formula, symmetry, case, method, result
orthorhombic In3AlP2Sb2, #35, "As substitutional on Sb, sublattice concentration 1/8", DD-r2SCANH, calculated widest gap near the Fermi level 0.848 eV; calculated gap between filled and empty levels 0.848 eV
tetragonal Cs4BaSrCd2As4, #121, -, DFT (r2SCAN), formation energy -0.77 eV per atom
BaMo2O6, C2/m, -, PBEsol+DMFT, largest lasting moment of a d shell in the paramagnet 0.000 μB; largest instantaneous moment of a d shell 1.539 μB
InSb2Se, -, "neutral In vacancy defect in a sheet, relative to the pure elements, supercell of 36 atoms", DFT-PBEsol, formation energy 1.44 eV
monoclinic gold aluminum sulfide (AuAlS2), #13, "(110) slab, d_slab = 9.4 Å", DFT (r2SCAN), calculated band gap 1.25 eV
hexagonal intermetallic UPdIn, #189, -, MACE-MPA-0 (machine-learned potential), volume 21.9 Å³ per atom
tetragonal intermetallic V4MnAl, #123, "Ti substitutional on vanadium (next to 4 Al, 1 Mn and 9 V), sublattice concentration 1/16", DFT-PBEsol, substitution energy -0.22 eV
Ba2TiMoO6, I4/mmm, "Cl substituting for O, 1 in 18", r2SCAN+rVV10, density of states within about 0.4 eV of the Fermi level 0.393 states/eV per atom